Computed values

crystal  space group  system  functional  remark  result
AgAl4Si (silver aluminum silicide)  R-3m  -  r2SCAN meta-GGA  -  ρ0 × λ (∥ c) 35.09 10⁻¹⁶ Ω m²
Y3AlN  Pm-3m  -1.6% biaxial strain in the (111) plane  r2SCAN meta-GGA  -  ρ0 × λ (∥ c) 22.00 10⁻¹⁶ Ω m²; strain energy Es 7.449 meV per atom; mean in-plane stress σ∥ (positive = tensile) -3.540 GPa
NbO  Pm-3m  +1% uniaxial strain along [111]  r2SCAN meta-GGA  -  ρ0 × λ (∥ c) 11.23 10⁻¹⁶ Ω m²; strain energy Es 1.199 meV per atom; stress along the uniaxial loading direction (positive for tension) 3.086 GPa
intermetallic Ag3AuSn2  P-3m1  on the lattice of Pd3AuSn2  r2SCAN meta-GGA  -  ρ0 × λ (∥ c) 9.466 10⁻¹⁶ Ω m²
Ti2Si (titanium silicide)  P4/nmm  -  r2SCAN meta-GGA  -  ρ0 × λ (∥ c) 21.70 10⁻¹⁶ Ω m²; energy per atom referenced to the P-62m structure 60.47 meV per atom
intermetallic SrZnAgSn2  I-4m2  -  GGA-PBEsol  -  ρ0 × λ (∥ c) 27.43 10⁻¹⁶ Ω m²
HfZrSn2As2 (hafnium zirconium tin arsenide)  P4mm  -  GGA-PBEsol  -  ρ0 × λ (∥ c) 21.70 10⁻¹⁶ Ω m²
LaCuSb (lanthanum copper antimonide)  I4_1md  on the lattice of LaPtSb  GGA-PBEsol  -  ρ0 × λ (∥ c) 39.64 10⁻¹⁶ Ω m²
C1 N2 Zr3  P-62m  -  r2SCAN meta-GGA  -  ρ0 × λ (∥ c) 7.274 10⁻¹⁶ Ω m²
intermetallic TaTi2Mo3  P4/mmm  -  r2SCAN meta-GGA  -  ρ0 × λ (∥ c) 5.566 10⁻¹⁶ Ω m²
Nb2P3 (niobium phosphide)  P-6m2  -  r2SCAN meta-GGA  doubtful  ρ0 × λ (∥ c) 23.72 10⁻¹⁶ Ω m²
intermetallic ScHf5  P-62m  -  r2SCAN meta-GGA  -  ρ0 × λ (∥ c) 18.83 10⁻¹⁶ Ω m²
intermetallic AuCu5  P-62m  -  GGA-PBEsol  -  ρ0 × λ (∥ c) 8.098 10⁻¹⁶ Ω m²
intermetallic TiAuZn4  P6/mmm  on the lattice of ZrAuZn4  GGA-PBEsol  -  ρ0 × λ (∥ c) 9.104 10⁻¹⁶ Ω m²
Nb5In  P-62m  -  GGA-PBEsol  -  ρ0 × λ (∥ c) 9.287 10⁻¹⁶ Ω m²
ScZr2N3  P-3m1  -  GGA-PBEsol  -  ρ0 × λ (∥ c) 13.27 10⁻¹⁶ Ω m²; ν (Hill average) 0.225; longitudinal wave velocity of the polycrystalline aggregate 8.568 km s⁻¹; vt (polycrystal) 5.104 km s⁻¹; Debye temperature from elastic constants 743.7 K